Computed values

Formula, System, Functional, Remark, 0 K thermochemical limit for the reaction [eV]
gas-phase dissociative ionization e⁻ + dmap → (CH3)2NCH2C(O)CH3⁺ + H + 2 e⁻, parent molecule: 1-dimethylamino-2-propoxyl radical, B2GP-PLYP-D3(BJ)//ωB97X-D3(BJ), not checked against measurements, 8.08